Formula	Symmetry	Theory	Computed band-gap energy [eV]
I8Li3MnNa3	R-3m	HSE06 hybrid DFT	4.25